Simulation summary

* trigonal ordered Ti₀.₅Zr₀.₅S₂ (P3̄m1), (0001)-plane biaxial strain: -1.2%: PBE+D3(BJ) cell volume per atom 19 Å³ per atom